tetragonal SbTe3 (#123) was studied in r2SCAN+rVV10, where its density of electronic states at εF equals 0.57 per eV per atom. Within r2SCAN+rVV10, tetragonal ZnIn2SnAs4 (#121) is found to have a shortest Zn–As bond length of 2.47 Å, a shortest In–As bond length of 2.62 Å and a shortest Sn–As bond length of 2.62 Å. Within r2SCAN, rhombohedral Hf2Fe3Co (#166) is found to have a theoretical VBM–CBM gap of 0.00 eV. When Fe0.5Ni0.5 (alloy, Fm-3m) is measured, the ordered moment is 2.6 μB (for Fe, neutron diffraction and magnetometry) and the ordered moment is 0.67 μB (for Ni, neutron diffraction and magnetometry). monoclinic FeNi (#12) was studied in r2SCAN, where its iron site moment equals 2.97 Bohr magnetons and its nickel site moment equals 0.79 Bohr magnetons. Within r2SCAN, the 193Ir Mössbauer spectrum of Y2MgIr3Ge4 (P-4m2) is found to have an average isomer shift relative to Ir metal of 0.40 mm/s. orthorhombic SrGdCuTeSe2 (#63) was studied in r2SCAN+rVV10, where its occupied Te 5s band centre relative to the VBM equals -11.17 eV, its n(Te 5p) per atom summed over filled states equals 4.9, its occupied Te 5p band centre relative to the VBM equals -2.70 eV, its n(Se 4p) per atom summed over filled states equals 4.9 and its occupied Se 4p band centre relative to the VBM equals -2.80 eV. Within r2SCAN+rVV10 shifted to the HSE06 gap, rhombohedral K3Ho3PaS8 (#166) (remark: 4f levels left out) is found to have a theoretical onset–gap separation (E_onset − E_gap) of 0.17 eV, a photon energy hν at the 10 per micron onset of direct absorption of 4.65 eV, an α_dir(589 nm) of 1.9 per μm and a photovoltaic efficiency limit of a 0.5 μm film from direct optical transitions of 15.7 %. orthorhombic LiCoFeO4 (#74) was studied in r2SCAN+U, where its b-axis hole effective mass equals 1.6 m_0 and its mh* along a equals 3.4 m_0. monoclinic CoNb4C2S4 (#10) was studied in r2SCAN, where its elastic constant C11 equals 282 GPa, its elastic constant C12 equals 82.1 GPa, its elastic constant C13 equals 62.1 GPa, its elastic constant C22 equals 305 GPa, its elastic constant C23 equals 73.0 GPa and its elastic constant C33 equals 194 GPa. Sr3Cu2FeO9 (P-3m1) was studied in r2SCAN (remark: metallic, and in good metals electrons carry most of the heat), where its bulk/shear modulus ratio equals 1.93, its longitudinal sound velocity vL equals 6.57 km s⁻¹, its vt equals 3.64 km s⁻¹, its Debye velocity equals 4.05 km s⁻¹, its Debye temperature θD equals 538 K and its κ_min equals 1.5 W m-1 K-1. monoclinic La4SnSbS2 (#10) was studied in r2SCAN+rVV10, where its formation energy from the elements equals -1.79 eV/atom. Within r2SCAN+rVV10, tetragonal FrLiMgSe2 (#119) is found to have a CBM effective mass of 0.23 m_0.